With optB88-vdW, we obtain for hexagonal MoHfN2 in P-6m2, hexagonal a density of states N(E) averaged over approximately E_F ± 0.2 eV of 0.642 states/eV per atom and a mean magnitude of the group velocity on the Fermi surface of 2.731 10⁵ m/s.